Computed values

HSE06 gives BiS (Pnma) a calculated VBM–CBM gap of 0.57 eV.